First-principles data

When neutral antisite Mg on the Pt sublattice (Mg_{Pt}) (site 2 of 4) in MgPt9Al2 (P4/mmm, #123) (48-atom supercell, referenced to the pure elements) is calculated with DFT (r2SCAN), the formation energy is -1.0 eV.